compound; system; theory; remark; result
molybdenum (111) surface with adsorbed MoO2; 1.2 nm² cell; r2SCAN+rVV10//rev-vdW-DF2; not checked against measurements; "mean energy of adsorption per adsorbed species at 8.3 nm⁻² (more negative = stronger binding, zero = unbound) -6.57 eV; mean energy of adsorption per adsorbed species at 10.0 nm⁻² (more negative = stronger binding, zero = unbound) -6.32 eV; mean energy of adsorption per adsorbed species at 10.8 nm⁻² (more negative = stronger binding, zero = unbound) -6.18 eV; mean energy of adsorption per adsorbed species at 11.6 nm⁻² (more negative = stronger binding, zero = unbound) -5.90 eV"
an adlayer of chd on Rh(100); 1.16 nm² cell, chd: 1,3-cyclohexadiene; optB88-vdW//rev-vdW-DF2; "not checked against measurements; at best metastable in rev-vdW-DF2; a forced packing, past saturation; lies above a mixture of thinner and denser layers in rev-vdW-DF2"; mean energy of adsorption per adsorbed species at 4.3 nm⁻² (more negative = stronger binding, zero = unbound) -0.86 eV
adlayer of cod on Al/Cu-terminated θ-CuAl2(101); 1.88 nm² cell, cod: 1,5-cyclooctadiene; r2SCAN+rVV10//rev-vdW-DF2; "not checked against measurements; lies above a mixture of thinner and denser layers in rev-vdW-DF2"; "mean energy of adsorption per adsorbed species at 1.1 nm⁻² (more negative = stronger binding, zero = unbound) -0.78 eV; mean energy of adsorption per adsorbed species at 2.7 nm⁻² (more negative = stronger binding, zero = unbound) -0.82 eV"